{"compound": "(001) InPt8 surface", "space_group": "I4/mmm", "system": "5.9-Å-thick slab", "method": "mBEEF", "work function [eV]": 5.7}
{"compound": "Al4CoIr5", "system": "(110)-cut slab, ~8 Å thick", "method": "r2SCAN meta-GGA", "work function [eV]": 5.0}